Computed values

[DFT-r2SCAN] H2KPd (P4/mmm), element: H: avg. E_bind of H in the lattice = 0.78 eV atom⁻¹, ΔV/V0 on H insertion (V0 = volume of the H-free host) = 22.7 %, decomposition energy after full hydrogen extraction (negative if stable) = 273 meV per atom